| crystal | space group | functional | result |
|---|---|---|---|
| In₂CH₂ | #164 | PET-MAD-S 1.6 (machine-learned potential) | volume 17 Å³ per atom |
| TiZrHf₂S₄Se₄ | #1 | evGW0@r2SCAN | computed band gap 1.3 eV |